{"compound": "BaMoO4", "space_group": "C2/c", "system": "Ir substituting for Mo, 1 in 4", "method": "revTPSS", "total spin moment m_s of the cell [Bohr magnetons]": 1, "largest on-site spin moment [Bohr magnetons]": 0.461}